Calculated properties

amorphous InGaZnO₄ surface with OH at an areal density of 6.9 nm⁻², Cl atom (bonded to In, and to In of the surface) of intact adsorbed InCl3, areal coverage of 0.86 per square nanometer; HSE06 ΔSCF on r²SCAN+rVV10 geometries (remark: not checked against measurements; one small patch, and a learned potential made the glass; the surface is metastable, as it has a lower form; partly dissociated, with a bond stretched by over 18%; a bond of the surface opens); Cl 2p3/2 core-level shift (CLS) from the line of Cl bound to In in gas-phase InCl₃ -2.25 eV
non-crystalline SiO₂ with free OH at an areal density of 1.4 nm⁻², etch step (*O)3Si(OH) + HF(g) → (*O)2SiF(OH) + *OH (HF breaking the Si-O back bond), Si center with Si-O distances of 1.62, 1.64, 1.64 and 1.66 Å before reaction, 1.64 Å bond cleaved, 1.45 nm² simulation cell; HSE06-D3(BJ)//r²SCAN+rVV10 with a ωB97M-V cluster correction (remark: r2SCAN+rVV10 missed its lab check on barriers; a lower adsorbed state, with the proton already passed, may exist; one patch of a glass that a learned potential made; one site of one small amorphous model; the surface is metastable, as it has a lower form); activation barrier relative to the adsorbed reactants 1.18 eV